Calculated properties

[DFT (r2SCAN)] HfNiSi (013) in Pnma, treated as non-magnetic: work function φ = 4.23 eV
[r²SCAN+rVV10] HfN6Sc6Zr2 (0001) in P-31m: work function φ = 4.58 eV
[DFT (r2SCAN)] C2NbZr (10-10) in P63/mmc: work function φ = 3.56 eV
[DFT-PBEsol] AlRe4Ta3 (114) in I4/mmm: work function φ = 4.87 eV